Compound  Space group  Functional  Result
Y3Mg3RhCuAl  P-6, hexagonal  r2SCAN  Y 4d PDOS at E_F (states/eV/Y atom) 1.43; Rh 4d PDOS at E_F (states/eV/Rh atom) 0.28; Cu 3d PDOS at E_F (states/eV/Cu atom) 0.093; Al 3p PDOS at E_F (states/eV/Al atom) 0.65
TaTe4  P4/ncc, tetragonal  r2SCAN+rVV10  Ta 5d PDOS at E_F (states/eV/Ta atom) 0.20; Te 5s PDOS at E_F (states/eV/Te atom) 0.011; Te 5p PDOS at E_F (states/eV/Te atom) 0.12
MnNi3  C2/m, monoclinic  r2SCAN  Mn 3d PDOS at E_F (states/eV/Mn atom) 0.24; Ni 3d PDOS at E_F (states/eV/Ni atom) 0.80
Sc2OsRh  Fm-3m, cubic  r2SCAN  Sc 3d PDOS at E_F (states/eV/Sc atom) 0.40; Os 5d PDOS at E_F (states/eV/Os atom) 0.33; Rh 4d PDOS at E_F (states/eV/Rh atom) 0.22
Cu2Au2Ge  C2/m, monoclinic  r2SCAN  Cu 3d PDOS at E_F (states/eV/Cu atom) 0.093; Au 5d PDOS at E_F (states/eV/Au atom) 0.081; Ge 4s PDOS at E_F (states/eV/Ge atom) 0.072; Ge 4p PDOS at E_F (states/eV/Ge atom) 0.39
La8IrAs3Te4  R-3m, rhombohedral  r2SCAN+rVV10  La 5d PDOS at E_F (states/eV/La atom) 0.76; La 4f PDOS at E_F (states/eV/La atom) 0.075; Ir 5d PDOS at E_F (states/eV/Ir atom) 0.17; As 4s PDOS at E_F (states/eV/As atom) 0.002; As 4p PDOS at E_F (states/eV/As atom) 0.072; Te 5s PDOS at E_F (states/eV/Te atom) 0.003
CuGe2As3  Cc, monoclinic  r2SCAN  Cu 3d PDOS at E_F (states/eV/Cu atom) 0.024; Ge 4s PDOS at E_F (states/eV/Ge atom) 0.007; Ge 4p PDOS at E_F (states/eV/Ge atom) 0.009; As 4s PDOS at E_F (states/eV/As atom) 0.003; As 4p PDOS at E_F (states/eV/As atom) 0.032
YZrZn10  Pmmm, orthorhombic  r2SCAN  Y 4d PDOS at E_F (states/eV/Y atom) 0.83; Zr 4d PDOS at E_F (states/eV/Zr atom) 1.26; Zn 3d PDOS at E_F (states/eV/Zn atom) 0.008
Nb4C2BiS  P-6m2, hexagonal  r2SCAN  Nb 4d PDOS at E_F (states/eV/Nb atom) 0.81; C 2p PDOS at E_F (states/eV/C atom) 0.076; Bi 6s PDOS at E_F (states/eV/Bi atom) 0.032; Bi 6p PDOS at E_F (states/eV/Bi atom) 0.41; S 3p PDOS at E_F (states/eV/S atom) 0.094
Ta4BAs  P4/mcc, tetragonal  r2SCAN  Ta 5d PDOS at E_F (states/eV/Ta atom) 0.43; B 2p PDOS at E_F (states/eV/B atom) 0.074; As 4s PDOS at E_F (states/eV/As atom) 0.015; As 4p PDOS at E_F (states/eV/As atom) 0.094
ScRuPdIn  F-43m  r2SCAN  Sc 3d PDOS at E_F (states/eV/Sc atom) 0.25; Ru 4d PDOS at E_F (states/eV/Ru atom) 0.35; Pd 4d PDOS at E_F (states/eV/Pd atom) 0.18; In 5s PDOS at E_F (states/eV/In atom) 0.008; In 5p PDOS at E_F (states/eV/In atom) 0.20
La2FeB10  Pbam, orthorhombic  r2SCAN  La 5d PDOS at E_F (states/eV/La atom) 0.35; La 4f PDOS at E_F (states/eV/La atom) 0.066; Fe 3d PDOS at E_F (states/eV/Fe atom) 0.66; B 2p PDOS at E_F (states/eV/B atom) 0.063
MnFe2NiN  P4/mmm  r2SCAN  Mn 3d PDOS at E_F (states/eV/Mn atom) 0.32; Fe 3d PDOS at E_F (states/eV/Fe atom) 0.88; Ni 3d PDOS at E_F (states/eV/Ni atom) 0.55; N 2p PDOS at E_F (states/eV/N atom) 0.12
CrNiRu3  P21/m  r2SCAN  Cr 3d PDOS at E_F (states/eV/Cr atom) 0.70; Ni 3d PDOS at E_F (states/eV/Ni atom) 0.62; Ru 4d PDOS at E_F (states/eV/Ru atom) 0.60
La6FeAs2  P-62m, hexagonal  r2SCAN+rVV10  La 5d PDOS at E_F (states/eV/La atom) 0.94; La 4f PDOS at E_F (states/eV/La atom) 0.13; Fe 3d PDOS at E_F (states/eV/Fe atom) 0.71; As 4s PDOS at E_F (states/eV/As atom) 0.022; As 4p PDOS at E_F (states/eV/As atom) 0.15
MnAu14Al  P4/mmm, tetragonal  r2SCAN  Mn 3d PDOS at E_F (states/eV/Mn atom) 0.28; Au 5d PDOS at E_F (states/eV/Au atom) 0.096; Al 3p PDOS at E_F (states/eV/Al atom) 0.45